{"compound": "MoIr3", "space_group": "P63/mmc", "system": "(0001) surface, 6.6 Å film", "method": "mBEEF", "remark": "doubtful: it includes the strain energy of another functional's geometry", "surface energy [J/m2]": 2.73}
{"compound": "Mo3VSe8", "space_group": "Pmm2", "method": "PBEsol+DMFT", "largest lasting moment of a d shell in the paramagnet [μB]": 0.364, "largest instantaneous moment of a d shell [μB]": 1.843}
{"compound": "Ba2MgSeO6", "space_group": "Fm-3m", "method": "PBEsol", "bulk modulus [GPa]": 128}
{"compound": "ZrNbFe3Co", "space_group": "R3m", "method": "PET-OMat-S (machine-learned potential)", "remark": "not the ground state", "bulk modulus [GPa]": 141}
{"compound": "Sc4Pd5Ag", "space_group": "P4/mmm", "system": "(110) surface, 4.7 Å film", "method": "PBEsol", "density of states within about 0.2 eV of the Fermi level [states/eV per atom]": 0.714}
{"compound": "Y3RhPd2Ga3", "space_group": "P-62m", "method": "optPBE-vdW", "volume [Å³/atom]": 19.8}
{"compound": "ScCo4Sn2Ge4", "space_group": "I-42m", "system": "(001) surface, 8.3 Å film", "method": "r2SCAN", "work function [eV]": 4.90}
{"compound": "Hg4SSe3", "space_group": "P3m1", "method": "r2SCAN", "lattice constant a [Å]": 4.332, "lattice constant c [Å]": 14.19}
{"compound": "HfSnTe4", "space_group": "P3m1", "system": "iodine substitutional on tellurium (I(Te)) (site 3 of 4), site fraction 1/16", "method": "HSE06+D3(BJ)", "remark": "doubtful: it includes the strain energy of another functional's geometry", "substitution energy [eV]": -0.41}
{"compound": "ZnCd4Se2S3", "space_group": "C2", "method": "HSE06", "mean distance from Se to its 4 nearest neighbours [Å]": 2.606, "mean distance from S to its 4 nearest neighbours [Å]": 2.523}
{"compound": "Ga3AlAs4", "space_group": "P-4m2", "system": "germanium substitutional on arsenic (Ge(As)) (next to 2 Al and 2 Ga), site fraction 1/16", "method": "r2SCAN", "lattice constant a [Å]": 4.002, "lattice constant c [Å]": 11.41, "mean distance from the doped site to its 4 nearest neighbours [Å]": 2.445, "change in volume per atom [%]": 0.195}
{"compound": "Mg3Zn3S4Se2", "space_group": "P3m1", "method": "r2SCAN", "lattice constant a [Å]": 3.971, "lattice constant c [Å]": 19.52}
{"compound": "Nb2Co3Cu", "space_group": "Ama2", "method": "HSE12s", "theoretical band gap [eV]": 0.00}
{"compound": "Cs2CaI4", "space_group": "I4/mmm", "method": "PBEsol", "volume [Å³/atom]": 49.4}
{"compound": "HfFe5", "space_group": "F-43m", "system": "nickel substitutional on iron (Ni(Fe)) (16-fold site), site fraction 1/20", "method": "r2SCAN", "lattice constant a [Å]": 6.830, "mean distance from the doped site to its 16 nearest neighbours [Å]": 2.868, "change in volume per atom [%]": -0.387}
{"compound": "TiNb2Sn", "space_group": "P4_2/mmc", "system": "neutral antisite tin on the niobium sublattice (Sn(Nb)), vs. pure elements, 32 atoms/cell", "method": "PBEsol", "formation energy [eV]": 0.09}
{"compound": "Ca8BiSbTe4Br2", "space_group": "C222", "method": "r2SCAN", "formation energy [eV/atom]": -1.76}
{"compound": "TaW2MoP4 (11-20)", "space_group": "P-6m2", "system": "t_film = 4.8 Å", "method": "HISS", "work function [eV]": 4.69}
{"compound": "RbK2I3 (010)", "space_group": "Immm", "system": "t_film = 10.7 Å", "method": "PBEsol+D3(BJ)", "ionization energy [eV]": 5.65}
{"compound": "Ru2PtAl3 (010)", "space_group": "Cmmm", "system": "t_film = 12.6 Å", "method": "r2SCAN+D3(BJ)", "surface energy [J/m2]": 2.98}
{"compound": "Hf3Ir3Co3Al2In", "space_group": "Imm2", "method": "SevenNet-0 (machine-learned potential)", "bulk modulus [GPa]": 186}
{"compound": "MnRhAsO", "space_group": "P4/nmm", "system": "neutral nitrogen at an interstitial site (N(i)), supercell of 32 atoms", "method": "HISS", "net spin moment of the cell [μB]": 2.385, "largest spin moment on one atom [μB]": 4.273}
{"compound": "Tl5F3Br2 (010)", "space_group": "C2/m", "system": "t_film = 4.3 Å", "method": "PBEsol", "mean distance to the nearest neighbour [Å]": 2.547, "distance between the film's outermost nuclei [Å]": 4.077, "shortest distance between two atoms [Å]": 2.373}
{"compound": "Ca2MgCu2", "space_group": "P-3m1", "system": "neutral Ca vacancy, 30-atom cell, from the pure elements", "method": "PET-MAD-S 1.6 (machine-learned potential)", "formation energy [eV]": 1.88}
{"compound": "CdAl4P4Se", "space_group": "R3m", "system": "neutral P vacancy (site 2 of 4), 40-atom cell", "method": "r2SCAN+D3(BJ)-ATM", "remark": "doubtful: the moment doesn't fit the electron count, so bands are partly filled on this k-mesh", "theoretical widest gap near the Fermi level [eV]": 0.529, "theoretical gap between filled and empty levels [eV]": 0.000}
{"compound": "Bi5Sb3S12", "space_group": "Pm", "method": "TPSS", "remark": "doubtful: it includes the strain energy of another functional's geometry", "energy of mixing from Sb2S3 and Bi2S3 in the Pnma structure [meV/atom]": 5.390}
{"compound": "Mg3VRh4 (10-10)", "space_group": "R-3m", "system": "t_film = 3.7 Å", "method": "HSE06", "density of states within about 0.2 eV of the Fermi level [states/eV per atom]": 0.425}
{"compound": "BeZn2SSe2", "space_group": "Imm2", "method": "HSE06", "volume [Å³/atom]": 19.9}
{"compound": "ZrBrCl", "space_group": "R3m", "system": "sheet, 3 layers", "method": "BEEF-vdW", "remark": "doubtful: the gap is so narrow that the bands may be crossed or inverted", "theoretical smallest direct gap [eV]": 0.703}
{"compound": "Co2Pt5Ni5", "space_group": "C2/m", "system": "silver substitutional on platinum (Ag(Pt)) (next to 8 Ni and 4 Pt), site fraction 1/15", "method": "r2SCAN", "density of states within about 0.4 eV of the Fermi level [states/eV per atom]": 0.928, "spin polarisation near the Fermi level [%]": -63.31, "net spin moment of the cell [μB]": 29.84, "largest spin moment on one atom [μB]": 2.165}
{"compound": "USeO5", "space_group": "P2_1/m", "system": "phosphorus substitutional on oxygen (P(O)) (site 1 of 3), site fraction 1/20", "method": "HSE06+D3(BJ)", "theoretical widest gap near the Fermi level [eV]": 1.655, "theoretical gap between filled and empty levels [eV]": 1.655, "net spin moment of the cell [μB]": 1, "largest spin moment on one atom [μB]": 0.345}
{"compound": "SrAgZn2In (100)", "space_group": "Imm2", "system": "t_film = 6.5 Å", "method": "HSE06", "remark": "doubtful: it includes the strain energy of another functional's geometry", "surface energy [J/m2]": 0.72}